Simulation summary

| compound | symmetry | case | functional | E_strained − E_unstrained [meV per atom] | average in-plane normal stress (+ tensile, − compressive) [GPa] |
|---|---|---|---|---|---|
| PtSn3P2 | No. 1 | under biaxial strain of -2.4% in the (001) plane | PET-MAD-S 1.6 (machine-learned potential) | 11.63 | -3.400 |